First-principles data

(101) face of α-cristobalite (SiO2) bearing 4.9 silicon–hydrogen bonds per square nanometer, Mo(CO)6 adsorbed, 1.63 nm² supercell | transition-state theory on HSE06-D3(BJ)//r2SCAN+rVV10 (remark: not checked against measurements) | log10 of the molecular desorption rate constant in s⁻¹ at 150 °C 11.7 | log10 of the molecular desorption rate constant in s⁻¹ at 250 °C 12.7
clean TiN(100), (1,3-cyclohexadiene)(p-cymene)ruthenium adsorbed on a full inhibitor layer of aniline (bound by aniline → C6H6N* + ½ H2; 4.5 per nm²), 1.78 nm² supercell | transition-state theory on r2SCAN+rVV10 (remark: not checked against measurements; with estimated vibrations) | log10 of the molecular desorption rate constant in s⁻¹ at 150 °C 12.8
chlorinated monoclinic HfO2(-111), with 2.3 terminal Cl and 6.9 bridging Cl per nm², Mo(CO)6 adsorbed, 1.31 nm² cell | transition-state theory on optB88-vdW//r2SCAN+rVV10 (remark: not checked against measurements; includes the strain of a crowded layer) | log10 of the molecular desorption rate constant in s⁻¹ at 150 °C 11.1 | log10 of the molecular desorption rate constant in s⁻¹ at 250 °C 12.2 | log10 of the molecular desorption rate constant in s⁻¹ at 350 °C 12.9
clean tungsten (110) surface, dimethylbis(methylcyclopentadienyl)hafnium adsorbed on a full inhibitor layer of acetylacetone (enol) (bound by Hacac → C5H7O2* + ½ H2; 2.7 per nm²), 1.48 nm² supercell | transition-state theory on rev-vdW-DF2//r2SCAN+rVV10 (remark: not checked against measurements; with estimated vibrations) | log10 of the molecular desorption rate constant in s⁻¹ at 150 °C 12.7
clean copper (100) surface, HfCl4 adsorbed on a full inhibitor layer of butanethiol (bound by BuSH → C4H9S* + ½ H2; 5.9 per nm²), less one molecule per cell,, 1.01 nm² supercell | transition-state theory on optB88-vdW//r2SCAN+rVV10 (remark: not checked against measurements; the adsorbed precursor has a lower state, perhaps behind a barrier; the reference layer relaxed to a lower form; with estimated vibrations) | log10 of the molecular desorption rate constant in s⁻¹ at 150 °C 10.8 | log10 of the molecular desorption rate constant in s⁻¹ at 250 °C 11.9 | log10 of the molecular desorption rate constant in s⁻¹ at 350 °C 12.6